[r²SCAN] Ag₂AlBTe₄ in I-4, no. 82: V/N = 27.5 Å³/atom
[r²SCAN] ordered PdI₁.₅Br₀.₅ in P2₁, no. 4: V/N = 34.8 Å³/atom
[HSE06] Ba2BiNbO6 in C2/m, no spin: V/N = 15.6 Å³/atom
[r²SCAN] SrOsIrSi₂ in I-4m2, no. 119: V/N = 18.1 Å³/atom
[r²SCAN] Lu₂Sc₄SiS₅ in Cmcm, no. 63: V/N = 19.0 Å³/atom
[vdW-DF3-opt2] La₂AsI₂ in R-3m, no. 166: V/N = 35.6 Å³/atom
[HSE06] Ti3Po2O10 in P-1: V/N = 11.8 Å³/atom
[r²SCAN] GdNbO₃ in P2₁, no. 4: V/N = 13.0 Å³/atom